DFT results

bare (110) face of tungsten, H2O adsorbed on a full inhibitor layer of butyl(dimethylamino)dimethylsilane (bound by SiMe2(nBu)(NMe2) → SiC8H20N* + ½ H2; 2.0 per nm²), 1.48 nm² supercell | r2SCAN+rVV10 | shortest distance from the molecule's H to the surface's H: 2.02 Å | net Bader charge of the adsorbed molecule: -0.05 e
bare Ru(0001), bis(acetylacetonato)dicarbonylruthenium adsorbed on a full inhibitor layer of acetic acid (bound by AcOH → C2H3O2* + ½ H2; 7.6 per nm²), less one molecule per cell,, 1.57 nm² cell, gas at 10 Pa | transition-state theory on optB88-vdW//r2SCAN+rVV10 (remark: not checked against measurements; with estimated vibrations) | log10 of the equilibrium fractional coverage by the intact molecule, ignoring reactions (250 °C): -5.2